When LiLaSnP2 (C2/m) is calculated with r2SCAN, the density is 4.23 g/cm³, the energy above competing phases is 28 meV/atom and the cohesive energy is 4.05 eV/atom.